Simulation summary

r2SCAN+U+rVV10 predicts that orthorhombic CoMn2O6 in Cmce (remark: elastically unstable) has an elastic constant (C44) of -6.6 GPa, an elastic constant (C55) of 20.5 GPa and an elastic constant (C66) of 138 GPa.